DFT results

* CaGa2SnO6 (R-3): r2SCAN hole mass (in the ab plane) 2.9 m_e, hole mass (along c) 22 m_e
* rhombohedral RbBiO₃ (#148): r2SCAN hole mass (in the ab plane) 7.7 m_e, hole mass (along c) 12 m_e
* Na4NiI6F (Cm): r2SCAN+U+rVV10 hole mass (at 6° from [101]) 4.5 m_e, hole mass (at 3° from [10−1]) 12 m_e, hole mass (along b) 18 m_e
* RbZnPuTe3 (Cmcm): r2SCAN+rVV10 hole mass (along c) 0.22 m_e, hole mass (along a) 1.0 m_e, hole mass (along b) 2.1 m_e
* monoclinic Rb₂LiNp₂Se₆ (#12): r2SCAN+rVV10 hole mass (along b) 2.1 m_e, hole mass (along a) 5.1 m_e
* monoclinic BaTeSe (#9): r2SCAN+rVV10 hole mass (along b) 0.63 m_e, hole mass (at 6° from the normal to the bc plane) 1.9 m_e, hole mass (at 6° from c) 7.1 m_e
* monoclinic LiBaGaN₂ (#12): r2SCAN hole mass (at 6° from a) 0.40 m_e, hole mass (along b) 4.3 m_e, hole mass (at 6° from the normal to the ab plane) 7.1 m_e
* tetragonal Ba₈CoTi₃Si₈O₃₂ (#75): r2SCAN+U hole mass (in the ab plane) 5.7 m_e, hole mass (along c) 7.8 m_e
* beta-calcium metaphosphate: r2SCAN hole mass (along c) 4.0 m_e, hole mass (along b) 18 m_e
* orthorhombic lanthanum polyphosphate (#20): r2SCAN hole mass (along b) 2.0 m_e, hole mass (along a) 3.0 m_e
* monoclinic KYCuBr₆ (#5): r2SCAN+rVV10 hole mass (along b) 16 m_e, hole mass (at 12° from a) 20 m_e
* TiO2 (Pnma): r2SCAN hole mass (along c) 1.4 m_e, hole mass (along b) 3.0 m_e, hole mass (along a) 3.2 m_e [measured: TiO2 (anatase, I41/amd): hole mass 0.8 m_e (298 K)]
* monoclinic MgVSiO₅ (#9): r2SCAN+U hole mass (at 4° from the normal to the bc plane) 2.4 m_e, hole mass (along b) 4.9 m_e, hole mass (at 4° from c) 28 m_e
* monoclinic AgSbH₂Cl₈ (#12): r2SCAN+rVV10 hole mass (along c) 0.67 m_e, hole mass (along b) 7.1 m_e
* monoclinic AgHgI (#6): r2SCAN+rVV10 hole mass (at 18° from a) 0.49 m_e, hole mass (at 18° from the normal to the ab plane) 1.7 m_e, hole mass (along b) 3.6 m_e
* monoclinic Rb₂Y₂HfS₆ (#12): r2SCAN+rVV10 hole mass (along b) 0.56 m_e, hole mass (along a) 0.62 m_e, hole mass (normal to the ab plane) 21 m_e